First-principles data

| Compound | Case | Functional | Remark | Result |
|---|---|---|---|---|
| hydroxylated (-111) surface of monoclinic HfO2 with 2.3 terminal OH/nm² and 2.3 bridging OH/nm² | band of the antisymmetric Al-C stretch of CH2 bonded to Al and C (mixed with the bend of OH bonded to Al and Hf; one mode per cell) at the reacting site after the step O-H* + AlEt3 → O-AlEt2* + C2H6, simulation cell of 1.3 nm² | r2SCAN+rVV10 | not checked against measurements; the product may have lower forms | infrared intensity (per cell, field normal to the surface) 0.3 km/mol |
| bare Ge(100), with buckled dimers (p(2×2)) | band of the umbrella of CH3 bonded to Si (3 modes per cell) at the reacting site after the step SiMe3(NMe2) → SiMe3* + NMe2*, 1.3 nm² cell | DFT (PBEsol) | not checked against measurements; the product may have lower forms | infrared intensity (per cell, field normal to the surface) 3.9 km/mol |
| hydroxylated α-cristobalite SiO2(101) (single silanols, 4.9 OH/nm²) | band of the Si-O stretch of OH bonded to Si (mixed with the bend of OH bonded to Si; motion of the slab's own bonds; the higher in wavenumber of 2 such; one mode per cell) at the reacting site before the step O-SiMe3* + SiH2Cl2 → O-SiH2Cl* + SiMe3Cl (earlier: SiMe3(NMe2) binds at O-H and loses NMe2 as HNMe2), simulation cell of 1.6 nm² | rev-vdW-DF2 | not checked against measurements | infrared intensity (per cell, field normal to the surface) 0.5 km/mol |
| Ir(111) with no preadsorbed species | band of the Hf-Cl stretch of Cl bonded to Hf (2 modes per cell) at the reacting site after the step HfCl4 → HfCl3* + Cl*, simulation cell of 1.0 nm² | r2SCAN+rVV10 | not checked against measurements; the product may have lower forms | infrared intensity (per cell, field normal to the surface) 23 km/mol |
| OH-terminated 4H-SiC(0001) (one OH per surface Si atom) | band of the Si-O stretch of OH bonded to Si (the lower in wavenumber of 2 such; 10 modes per cell) at the reacting site before the step O-H* + HfCl4 → O-HfCl3* + HCl, simulation cell of 1.0 nm² | r2SCAN+rVV10 | not checked against measurements; an idealized termination | infrared intensity (per cell, field normal to the surface) 0.7 km/mol |
| bare Ru(0001) | band of the symmetric Ru-F stretch of F bonded to three Ru (one mode per cell) at the reacting site before the step F* + SiF3* → SiF4 (earlier: SiF4 dissociates at its bond to F), 1.0 nm² cell | r2SCAN+rVV10 | not checked against measurements | infrared intensity (per cell, field normal to the surface) 3.5 km/mol |
| Al(111) with no preadsorbed species | band of the antisymmetric C-H stretch of CH3 bonded to Si (6 modes per cell) at the reacting site before the step SiMe3* → SiMe2* + Me* (earlier: SiMe3(NMe2) dissociates at its bond to NMe2), simulation cell of 1.1 nm² | DFT (PBEsol) | not checked against measurements | infrared intensity (per cell, field normal to the surface) 15 km/mol |
| β-Si3N4(0001) with 6.0 NH2 and 6.0 NH per nm² | band of the scissor of NH2 bonded to Si (3 modes per cell) at the reacting site before the step N-H* + SiPh(OMe)3 → N-SiPh(OMe)2* + MeOH, 1.5 nm² cell | r2SCAN+rVV10 | not checked against measurements | infrared intensity (per cell, field normal to the surface) 94 km/mol |
| H-terminated Si(100)-(2×1) (one H per dimer atom) | band of the Si-Cl stretch of Cl bonded to Si (one mode per cell) at the reacting site after the step Si-H* + HfCl4 → Si-Cl* + HfHCl3, simulation cell of 1.2 nm² | DFT (PBEsol) | not checked against measurements; the product may have lower forms; rough, from few k-points | infrared intensity (per cell, summed over both in-plane directions) 16 km/mol |
| bare Rh(111) | band of the skeletal bend at C bonded to Ni and O (mixed with the skeletal bend at Ni bonded to three C and three Rh; 2 modes per cell) at the reacting site after the step Ni(CO)4 → Ni(CO)3* + CO*, 1.0 nm² cell | rev-vdW-DF2 | not checked against measurements; the product may have lower forms | infrared intensity (per cell, field normal to the surface) 0.6 km/mol |
| H-terminated diamond(111) (one H per surface C atom) | band of the antisymmetric Hf-N stretch of N bonded to two C and Hf (mixed with the torsion of CH3 bonded to N; skeletal bend at N bonded to two C and Hf; 2 modes per cell) at the reacting site after the step C-H* + Hf(NMe2)4 → C-Hf(NMe2)3* + HNMe2, simulation cell of 0.9 nm² | DFT (PBEsol) | not checked against measurements; the product may have lower forms; less sure, as it couples to atoms that were held | infrared intensity (per cell, field normal to the surface) 0.0 km/mol |
| hydroxylated hexagonal La2O3(0001) at a coverage of 10.0 OH per nm² | band of the O-H stretch of weakly hydrogen-bonded OH bonded to three La (the higher in wavenumber of 2 such; one mode per cell) at the reacting site after the step O-HfCl3* + H2O → O-HfCl2(OH)* + HCl (earlier: HfCl4 binds at O-H and loses Cl as HCl), simulation cell of 1.2 nm² | DFT (PBEsol) | not checked against measurements; one of several forms of this termination; the product may have lower forms | infrared intensity (per cell, field normal to the surface) 14 km/mol |